First-principles data

Crystal; Case; Theory; Remark; Result
t-ZrO₂ (110) slab in vacuum (P42/nmc, 6 cation layers); indexed on a 3.6 × 3.6 × 5.2 Å cell, with 1 × (O replaced by 2 Cl) on each face per 26 Å² cell; r²SCAN+rVV10; "not checked against measurements; it may have no barrier to the lower form; only metastable"; "interplanar spacing of cation planes 1 and 2, indexed from the surface with the higher vacuum energy level 2.423 Å; interplanar spacing of cation planes 2 and 3, indexed from the surface with the higher vacuum energy level 2.610 Å; interplanar spacing of cation planes 3 and 4, indexed from the surface with the higher vacuum energy level 2.528 Å; interplanar spacing of cation planes 4 and 5, indexed from the surface with the higher vacuum energy level 2.602 Å; interplanar spacing of cation planes 5 and 6, indexed from the surface with the higher vacuum energy level 2.433 Å"
slab model of the monoclinic Hf₀.₅Zr₀.₅O₂ (110) surface (P21/c, free-standing, 8 cation layers); Hf and Zr in alternate planes, 2×1 cell, bare; r²SCAN+rVV10; not checked against measurements; "interplanar spacing of cation planes 1 and 2, indexed from the surface with the higher vacuum energy level 1.259 Å; interplanar spacing of cation planes 2 and 3, indexed from the surface with the higher vacuum energy level 2.268 Å; interplanar spacing of cation planes 3 and 4, indexed from the surface with the higher vacuum energy level 1.432 Å; interplanar spacing of cation planes 4 and 5, indexed from the surface with the higher vacuum energy level 2.175 Å; interplanar spacing of cation planes 5 and 6, indexed from the surface with the higher vacuum energy level 1.431 Å; interplanar spacing of cation planes 6 and 7, indexed from the surface with the higher vacuum energy level 2.264 Å"